First-principles data

## SrZrO3 (P4mm), at 6 GPa
PBE0@PBE results
calculated lowest direct bandgap: 6.332 eV

## Ba₃ZnP₂S (No. 123)
HSE06@PBE results
calculated lowest direct bandgap: 1.502 eV